First-principles data

Bi2ReO6 (space group Aea2); r2SCAN meta-GGA; Re atomic magnetic moment μ(Re) 0.21 μB
Ba2Zn3Ga2 (space group C2/m); r2SCAN meta-GGA; Ba atomic magnetic moment μ(Ba) 0.03 μB
BaNi2Ir (space group R3m); r2SCAN meta-GGA; Ir atomic magnetic moment μ(Ir) 0.26 μB
CsLaVSe4 (space group P21/m); r2SCAN+rVV10; V atomic magnetic moment μ(V) 0.94 μB
Cs3Cr2Se4 (space group C2/c); r2SCAN+rVV10; Cr atomic magnetic moment μ(Cr) 3.21 μB
C6H14CuO8 (space group P21/c); r2SCAN+rVV10; Cu atomic magnetic moment μ(Cu) 0.73 μB
GdSbAt6 (space group C2); r2SCAN+rVV10; Gd atomic magnetic moment μ(Gd) 7.03 μB
MnRh6SiAs3 (space group P-6m2); r2SCAN meta-GGA; Mn atomic magnetic moment μ(Mn) 4.42 μB
PuRuSb (space group P-62m); r2SCAN meta-GGA; Sb atomic magnetic moment μ(Sb) -0.05 μB
K2NaNpCl6 (space group P21/c); r2SCAN+rVV10; Np atomic magnetic moment μ(Np) 3.68 μB
K2SrUSe4 (space group P2/m); r2SCAN+rVV10; U atomic magnetic moment μ(U) 2.01 μB
K3Ce2ScS6 (space group C2/m); r2SCAN+rVV10; Ce atomic magnetic moment μ(Ce) 0.99 μB